kesterite copper zinc germanium sulfide, biaxially strained by -3% in the (110) plane | r2SCAN | lowest Γ-point phonon frequency excluding acoustic modes (imaginary reported as negative): 72.38 cm-1
WCdInF6 (P312) | r2SCAN (remark: doubtful: the cells may be in different spin or electronic states, so their differences needn't come from the stated change) | lowest Γ-point phonon frequency excluding acoustic modes (imaginary reported as negative): -26.82 cm-1
cubic barium fluoride (Fm-3m), biaxially strained by -1% in the (001) plane | PBEsol | lowest Γ-point phonon frequency excluding acoustic modes (imaginary reported as negative): 186.9 cm-1 | lattice thermal conductivity (κxx + κyy + κzz)/3 at 300 K: 7.733 W/mK | 300 K lattice thermal conductivity (LTC) transverse to the c axis: 7.673 W/mK | c-axis lattice thermal conductivity at 300 K: 7.853 W/mK | κl,avg (300 K, no isotope scattering): 7.754 W/mK [experiment: unstrained BaF2 (Fm-3m): thermal conductivity = 0.109 W/(cm K) (single crystal, 305 K); unstrained BaF2 (fluorite, Fm-3m): thermal conductivity = 0.12 W/(cm K) (single crystal, 273 K)]
TaNi2Si2 (I4/mmm) | PBEsol | lowest Γ-point phonon frequency excluding acoustic modes (imaginary reported as negative): 136.3 cm-1
MnRuCoAl (F-43m) | r2SCAN | lowest Γ-point phonon frequency excluding acoustic modes (imaginary reported as negative): 205.8 cm-1
BaAuZn2Sn (I4mm) | PET-MAD-S 1.6 (machine-learned potential) | lowest Γ-point phonon frequency excluding acoustic modes (imaginary reported as negative): 48.06 cm-1
TiMo3S6Te2 (P3m1), lattice fixed to that of ZrMo3S6Te2 | r²SCAN+D3(BJ) | lowest Γ-point phonon frequency excluding acoustic modes (imaginary reported as negative): 14.57 cm-1
PdGeS4 (P2/m), at 4 GPa | LDA | lowest Γ-point phonon frequency excluding acoustic modes (imaginary reported as negative): 122.0 cm-1